Q: What does DD-PBE0 on HSE06 geometries give for the hydrogen–yttrium complex (H_i–Y_Hf) in HZO (HfZrO4) (space group Pc) (polar orthorhombic phase, Hf and Zr in alternate (001) planes, charge +1, spin 1/2, about C1 symmetry, nucleus: Zr with 7 O at 2.06 to 2.24 Å, 2.16 Å from the atom with the most spin) (remark: the isotropic part lacks core polarization)?
A: The Zr-91 spin-dipolar hyperfine constant A_dip (A∥ = A_iso + 2A_dip) is -0.57 MHz.

Q: What does r2SCAN on HSE06 geometries give for the silicon–calcium complex (Si_Zr–Ca_Zr) in monoclinic zirconia (space group P21/c) (charge -1, spin 1/2, about C1 symmetry, nucleus: Zr with 7 O at 2.03 to 2.24 Å, 2.22 Å from the atom with the most spin) (remark: this charge is never the stable one; the isotropic part lacks core polarization; in a test radical the isotropic part was over 25% off the all-electron value)?
A: The Zr-91 spin-dipolar hyperfine constant A_dip (A∥ = A_iso + 2A_dip) is 0.42 MHz.